First-principles data

| formula | space group | functional | energy of mixing ΔE_mix (reference states: ScSeCl and ScTeCl, both in space group Pmmn) [meV atom⁻¹] |
|---|---|---|---|
| Sc2TeSeCl2 | C2/c | r2SCAN+D3(BJ) | 9.192 |